Calculated properties

With r2SCAN+rVV10, we obtain for Cs2TlAsBr6 (Fm-3m) a 5p-projected electron count per Cs site in the occupied bands of 6.0, a cesium 5p band centre (filled states only, valence band top at zero) of -8.69 eV, a 6s-projected electron count per Tl site in the occupied bands of 1.9, a thallium 6s band centre (filled states only, valence band top at zero) of -4.89 eV, a 6p-projected electron count per Tl site in the occupied bands of 1.1 and a 4s-projected electron count per As site in the occupied bands of 2.0.
Calculations on Hf2Mo3Al4 (Fmmm) with DFT-r2SCAN yield a 5d-projected electron count per Hf site in the occupied bands of 3.0, an occupied Hf 5d band center relative to the Fermi level of -1.89 eV, a 4d-projected electron count per Mo site in the occupied bands of 5.3, an occupied Mo 4d band center relative to the Fermi level of -2.43 eV, a 3p-projected electron count per Al site in the occupied bands of 2.1 and an occupied Al 3p band center relative to the Fermi level of -3.24 eV.
With DFT-r2SCAN, we obtain for ScNiAuIn (F-43m) a 3d-projected electron count per Sc site in the occupied bands of 1.9, an occupied Sc 3d band center relative to the Fermi level of -2.45 eV, a 3d-projected electron count per Ni site in the occupied bands of 9.0, an occupied Ni 3d band center relative to the Fermi level of -1.49 eV, a 5d-projected electron count per Au site in the occupied bands of 9.5 and an occupied Au 5d band center relative to the Fermi level of -5.49 eV.
Calculations on Rb2(AsF6)F2 (C2/m) with DFT-r2SCAN yield a 2p-projected electron count per F site in the occupied bands of 5.5 and a fluorine 2p band centre (filled states only, valence band top at zero) of -2.62 eV.
Calculations on ordered PuBr0.5Cl2.5 (Pm) with r2SCAN+U yield a 6d-projected electron count per Pu site in the occupied bands of 1.8, a 5f-projected electron count per Pu site in the occupied bands of 5.2, a plutonium 5f band centre (filled states only, valence band top at zero) of -0.84 eV, a 4p-projected electron count per Br site in the occupied bands of 5.2, a bromine 4p band centre (filled states only, valence band top at zero) of -2.04 eV and a 3p-projected electron count per Cl site in the occupied bands of 5.3.
Calculations on BiIrO4 (P21/c) with DFT-r2SCAN yield a 6s-projected electron count per Bi site in the occupied bands of 1.7, an occupied Bi 6s band center relative to the Fermi level of -9.13 eV, a 6p-projected electron count per Bi site in the occupied bands of 1.2, an occupied Bi 6p band center relative to the Fermi level of -4.99 eV, a 5d-projected electron count per Ir site in the occupied bands of 6.5 and an occupied Ir 5d band center relative to the Fermi level of -4.15 eV.
With DFT-r2SCAN, we obtain for SrPdIn2Ge (I4mm) a 4s-projected electron count per Ge site in the occupied bands of 1.5, an occupied Ge 4s band center relative to the Fermi level of -8.34 eV, a 4p-projected electron count per Ge site in the occupied bands of 3.2 and an occupied Ge 4p band center relative to the Fermi level of -2.55 eV.
Calculations on SrGaGe3 (P21/m) with DFT-r2SCAN yield a 4p-projected electron count per Ge site in the occupied bands of 3.0 and an occupied Ge 4p band center relative to the Fermi level of -3.23 eV.